| Crystal | Space group | Case | Method | Remark | Result |
|---|---|---|---|---|---|
| quartz (silica) | P3₂21 | H–vacancy complex (Hᵢ–V_Si), charge -3, atom: Si with 5 O at 1.63 to 1.84 Å, 1.8 Å from the defect | r2SCAN ΔSCF | such values missed their lab check; the frozen core may make Si's shifts 10 to 20% too large | final-state (screening) part of the Si 2p shift (relative to the perfect crystal) -0.20 eV |
| gas-phase reaction Si(NMe2)3(OEt) → Si(NMe2)2(OEt) + NMe2 | - | - | a collision-limit estimate on PBE0-D3(BJ) | not checked against measurements | log10 of an upper bound on the high-pressure rate constant in s⁻¹ (200 °C) -22.9; log10 of an upper bound on the high-pressure rate constant in s⁻¹ (300 °C) -15.3; log10 of an upper bound on the high-pressure rate constant in s⁻¹ (400 °C) -10.0 |
| Al(CH₂CHCH₂)(C₂H₅)(ads) → Al(C₂H₅)(ads) + CH₂CHCH₂(ads) on mixed-terminated (Al/Co) CoAl(110) | - | - | rev-vdW-DF2 | this method puts whole depositions too far uphill | reaction energy (each species adsorbed separately) -0.24 eV |
| wurtzite ZnO with Mg on 50% of the cation sites | - | (0001) film at +2% biaxial strain, one quasi-random Zn24Mg24O48 cell, lowest unconstrained path found for polarization reversal in 48 formula units | r2SCAN+rVV10 | not checked against measurements | switching barrier 49.2 meV per formula unit |